Computed values

formula	symmetry	case	theory	remark	substitution energy [eV]
CoNiSi4	P4/nmm	As substituting for Si (next to 4 Co), 1 in 32	DFT (LDA)	-	0.94
orthorhombic NbMoTi2Si4	Pmm2	Mn on the Ti site (next to 4 Mo and 6 Si), substituted fraction x = 1/8	PET-OMat-S (machine-learned potential)	-	0.74
Al4CO4	Cmc21	N substituting for O (site 3 of 3), 1 in 16	DFT (PBEsol)	-	5.03
monoclinic ordered Bi2S1.5Te1.5	Cm	Se on the S site (site 1 of 3), substituted fraction x = 1/9	PBE+D3	doubtful: it includes the strain energy of another functional's geometry	0.11
wurtzite AlN	P63mc	O substituting for N, under +2.4% of biaxial strain in the (0001) plane, 1 in 24	SevenNet-l3i5+D3(BJ) (machine-learned potential)	-	-1.60
Al2O3	R3m	Si substituting for Al (5-fold site), 1 in 14	MACE-MPA-0 (machine-learned potential)	-	2.16
Ba3Zr2HfO9	P-3m1	In substituting for Ba (site 2 of 2), 1 in 6	MS2	doubtful: it includes the strain energy of another functional's geometry	5.52
CdTeMoO6	P-421m	Zn substituting for Cd, 1 in 4	PET-OMAD-S+D3(BJ) (machine-learned potential)	-	-0.45
trigonal ordered In0.75Ga0.25S	P3m1	Sn on the In site (site 3 of 3), substituted fraction x = 1/12	PBE+D3(BJ)	-	1.21
HfSiN2O	P21	Bi substituting for Si, 1 in 6	DFT (r2SCAN)	-	7.03
double perovskite Ba2ScNbO6	-	La on the Ba site, substituted fraction x = 1/6	DFT (LDA)	-	-0.14
trigonal ordered In0.5Ga0.5Se0.75Te0.25	P3m1	Si on the Ga site (site 2 of 2), substituted fraction x = 1/8	PBE+D3(BJ)	-	1.48
orthorhombic ordered Sc0.75In0.25N	Pmmm	Ga on the In site, substituted fraction x = 1/4	DFT (PBE)	doubtful: it includes the strain energy of another functional's geometry	-0.59
D023 HfAl3	-	Mo on the Hf site, substituted fraction x = 1/10	DFT (PBEsol)	doubtful: it includes the strain energy of another functional's geometry	1.09
rutile MgF2	P4_2/mnm	Sb on the Mg site, -2.4% biaxial strain in the (001) plane, 1/8 doping	DFT (LDA)	doubtful: it includes the strain energy of another functional's geometry	7.68
hexagonal ordered Sn0.5Ge0.5	P6_3mc	Ga on the Sn site, substituted fraction x = 1/18	DFT (PBEsol)	-	-0.05